DFT results

[r2SCAN with hybrid band edges] amorphous Hf0.6B0.4O1.8 deposited on 4H-SiC (remark: a learned potential made the glass; this method failed a lab check: barrier for electrons): conduction band offset of Hf0.6B0.4O1.8 with respect to 4H-SiC = 1.333 eV
[r2SCAN+rVV10 with HSE06 band edges] monoclinic arsenic triselenide (010) contacted by tetragonal indium (101) (remark: this method failed a lab check: a barrier's change between two metals on one substrate): n-type Schottky barrier height = 0.75 eV, p-type Schottky barrier height = 1.22 eV
[r2SCAN+rVV10 with HSE06 band edges] Pnma Ru2Si(001) on Fm-3m ThO2(111) (remark: this method failed a lab check: a barrier's change between two metals on one substrate): n-type Schottky barrier height = 2.45 eV, p-type Schottky barrier height = 3.58 eV
[r2SCAN+rVV10 with HSE06 band edges] tin monoxide monolayer on a ruthenium aluminide (110) electrode (remark: the sheet didn't stay whole; this method failed a lab check: a barrier's change between two contacts, against spectra): n-type Schottky barrier height = 1.987 eV, p-type Schottky barrier height = 2.002 eV
[DFT (r2SCAN)] Bi in place of Si at the interface of CoSi2(001) on Si(001), sevenfold, 1.69×10¹⁴ per cm² (remark: an idealized interface; this method failed its lab check): n-type Schottky barrier height = 0.06 eV, φB,p = 0.71 eV
[r2SCAN with HSE06 band edges] CoGa on Cd2SeTe(001) (remark: this method failed a lab check: a barrier's change between two contacts on one III–V crystal; this method failed a lab check: a barrier's change between two nitrides or other such compounds on Si or Ge): n-type Schottky barrier height = -0.26 eV, p-type Schottky barrier height = 1.36 eV
[r2SCAN with HSE06 band edges] Nb3Ga2 on Ga2AsSb(110) (remark: this method failed its lab check): n-type Schottky barrier height = 0.07 eV, p-type Schottky barrier height = 0.34 eV
[r2SCAN with HSE06 band edges] RhIn/silicon (111) Schottky junction (remark: this method failed its lab check): n-type Schottky barrier height = 0.72 eV, p-type Schottky barrier height = 0.40 eV
[r2SCAN with HSE06 band edges] molybdenum phosphide/gallium nitride (10-10) Schottky junction (remark: this method failed its lab check): n-type Schottky barrier height = 0.97 eV, p-type Schottky barrier height = 2.18 eV
[r2SCAN with HSE06 band edges] MgAg/β-Ga2O3 (001) Schottky junction (remark: this method failed its lab check): n-type Schottky barrier height = 0.00 eV, p-type Schottky barrier height = 4.19 eV
[r2SCAN with HSE06 band edges] TaIr/indium phosphide (001) Schottky junction (remark: this method failed its lab check): n-type Schottky barrier height = 0.25 eV, p-type Schottky barrier height = 1.09 eV
[r2SCAN+rVV10 with HSE06 band edges] tetragonal CsAgO (100) contacted by hexagonal hafnium (10-10) (remark: this method failed a lab check: a barrier's change between two metals on one substrate): n-type Schottky barrier height = 0.80 eV, p-type Schottky barrier height = 1.94 eV
[r2SCAN with HSE06 band edges] Er on In2AsP(110) (remark: this method failed a lab check: a barrier's change between two contacts on one III–V crystal; this method failed a lab check: a barrier's change between two nitrides or other such compounds on Si or Ge; 4f levels left out): n-type Schottky barrier height = -0.04 eV, p-type Schottky barrier height = 0.79 eV
[r2SCAN with HSE06 band edges] TaRu on AlSb(001) (remark: this method failed its lab check): n-type Schottky barrier height = 0.98 eV, p-type Schottky barrier height = 0.59 eV
[r2SCAN+rVV10 with HSE06 band edges] I4/mmm La2BiO2(103) on F-43m AlAs(110) (remark: this method failed a lab check: a barrier's change between two metals on one substrate): n-type Schottky barrier height = 1.19 eV, p-type Schottky barrier height = 0.79 eV
[r2SCAN with HSE06 band edges] osmium/cadmium sulfide (0001) Schottky junction (remark: this method failed a lab check: a barrier's change between two contacts on one III–V crystal; this method failed a lab check: a barrier's change between two nitrides or other such compounds on Si or Ge): n-type Schottky barrier height = -0.68 eV, p-type Schottky barrier height = 2.84 eV [experiment: Os on CdS: Schottky barrier for electrons = 0.53 eV (300 K, n-type, highest reported value)]